DFT results

monoclinic InGaZnO4 [P2/m, #10], Se-for-O substitution (Se_O), Ga and Zn ordered in rows, charge +3, spin 1/2, on the O site with 1 Ga and 3 In at a mean 2.15 Å, about C1 symmetry, nucleus: In with 6 O at 2.15 to 2.27 Å, 3.2 Å from the atom with the most spin / HSE06 hybrid DFT (remark: this charge is never the stable one; the isotropic part lacks core polarization) / isotropic ¹¹⁵In hyperfine coupling a -51.8 MHz / axial ¹¹⁵In hyperfine coupling b (A∥ = a + 2b) -1.62 MHz
bixbyite In2O3 [Ia-3, #206], vacant In site (Va_In), charge +2, spin 3/2, on the In site with 6 O at a mean 2.19 Å, about C2 symmetry, nucleus: In with 6 O at 2.15 to 2.24 Å, 4.79 Å from the atom with the most spin / PBEsol on HSE06 geometries (remark: a lower, rearranged state exists; the state is in doubt; the ground state is unsure; not a gapped ground state in this method; the isotropic part lacks core polarization) / isotropic ¹¹⁵In hyperfine coupling a -11.2 MHz / axial ¹¹⁵In hyperfine coupling b (A∥ = a + 2b) -0.26 MHz